Formula & Case & Theory & Remark & Result \\
\hline
Ge(100)-(2×1), with one Cl on each dimer atom & etch step (*Ge)GeCl3 + *Ge-Cl → *Ge-*Ge + GeCl4(g), where the two that stay were already bonded before the step (GeCl4 leaving, with a neighbour's Cl; once the site has reacted with 2 Cl2), 1.28 nm² cell & HSE06-D3(BJ)//r2SCAN+rVV10 & r2SCAN+rVV10 missed its lab check on barriers; includes the strain of a crowded layer & E$_a$ 0.53 eV; E$_a$,rev (from the adsorbed products) 0.77 eV \\
amorphous HfO$_2$ surface bearing 6.7 OH groups per nm² & reaction O-H* + HfCl4 → O-HfCl3* + HCl at a full inhibitor layer of methanesulfonic acid (bound by MeSO3H + OH* → CH3SO3* + H2O; 4.2 per nm²), less one molecule per cell,, A = 1.19 nm² per cell & HSE06-D3(BJ)//r2SCAN+rVV10 & not checked against measurements; one patch of a glass that a learned potential made; the reference layer relaxed to a lower form & transition-state energy referenced to the reactants at infinite separation -0.53 eV; activation energy from the adsorbed state 0.80 eV; E$_{TS}$(inhibited) − E$_{TS}$(uninhibited), each at its best site 1.24 eV; reaction energy from the separated reactants to the separated products -0.63 eV \\
polar o-phase (Pca21) Hf$_{0.5}$Zr$_{0.5}$O$_2$ (111) film with 5 layers of metal ions and vacuum on both sides & polar axis c, Hf and Zr in alternate planes, in-plane lattice relaxed, with areas as cut, with 1 × (OH⁻ added on the positive face and H⁺ added on the negative face) per 45 Å² cell & PBEsol on r2SCAN+rVV10 geometries & not checked against measurements & surface energy per unit area (mean of both faces, relative to the crystal and free H2O at 0 K) 0.9 J/m²; excess energy over the bulk monoclinic (P21/c) polymorph and free H$_2$O molecules at 0 K 306.1 meV per cation; bulk energy difference ΔE, parent phase minus monoclinic (P21/c) phase 55.2 meV per cation; E$_{ads}$ per charge pair put on the faces of the bare film by taking up H$_2$O (negative if favourable) -2.414 eV \\
HfCp(NMe2)3 adsorbed on bare TiN(111), ending in Ti & molecular adsorption, coverage 0.68 nm⁻² & rev-vdW-DF2 & partly dissociated, with a bond stretched by over 18%; at best metastable, as a reacted form is lower in r2SCAN+rVV10 & shortest bond length between an C atom of the adsorbate and an Ti atom of the surface 2.06 angstrom \\